First-principles data

YB4(001) on top of PdCoO2(01-15) was studied in r²SCAN+rVV10, where its interfacial work of separation equals 3.93 J/m², its shortest nearest-neighbour distance across the interface equals 2.06 Å and its contact potential difference Φ(YB4) − Φ(PdCoO2) equals -1.05 eV.
Ti3InN(100) on top of Cu(111), coincidence cell 2 was studied in r²SCAN+rVV10, where its interfacial work of separation equals 2.82 J/m², its shortest nearest-neighbour distance across the interface equals 2.11 Å and its contact potential difference Φ(Ti3InN) − Φ(Cu) equals -1.20 eV.